First-principles data

compound & case & functional & remark & result \\
\hline
amorphous InGaZnO4 with 6.9 OH per 100 Å² of surface & reaction O-H* + Hf(NMe2)4 → O-Hf(NMe2)3* + HNMe2 (Hf(NMe2)4 = tetrakis(dimethylamido)hafnium), 1.16 nm² supercell, gas pressure 10 Pa & transition-state theory on r2SCAN+rVV10 & not checked against measurements; a lower, reacted state exists; one patch of a glass that a learned potential made; the slab has a lower form & Arrhenius activation energy for desorption of the gaseous product at 250 °C 0.84 eV; log10 of the product desorption prefactor in s⁻¹ (250 °C) 18.7; log10[k_des(product) (s⁻¹)] at 250 °C 10.6 \\
2,2,6,6-tetramethyl-3,5-heptanedione (enol) adsorbed on amorphous SiO2 with 2.1 OSiMe3 and 2.1 OH per nm² & coverage 0.69 per nm², intact & HSE06-D3//r2SCAN+rVV10 & not checked against measurements; distant slab atoms move, so it may depend on the cell's size; one small patch, and a learned potential made the glass; the surface is metastable, as it has a lower form; at best metastable, as a reacted form is lower in r2SCAN+rVV10 & adsorption energy (negative if bound) -0.90 eV \\